compound & system & theory & remark & core-level Ti 2p3/2 binding-energy shift (relative to the substrate's own line) [eV] & initial-state part of the Ti 2p3/2 shift (relative to the substrate's own line) [eV] & final-state (screening) part of the Ti 2p3/2 shift (relative to the substrate's own line) [eV] \\
\hline
hydroxylated anatase TiO2(001), with 4.7 terminal OH per nm² & surface Ti atom (bonded to 5 O, and to F of the adsorbate; 1.7 Å below the adsorbate-free surface's top heavy atom; one of 2 alike) beside intact adsorbed SiF4, coverage 0.78 per nm² & r²SCAN ΔSCF on r²SCAN+rVV10 geometries & its lab check passed, but had no case like this; the real surface's full reconstruction is left out; less sure for a transition metal in a compound & 0.11 & -0.11 & 0.22 \\